DFT results

| Formula | Space group | Case | Theory | Remark | Substitution energy [eV] |
|---|---|---|---|---|---|
| In3Ga2As4Sb | R3m | Zn substituting for Ga (site 2 of 2), 1 in 8 | r2SCAN meta-GGA | doubtful | 0.31 |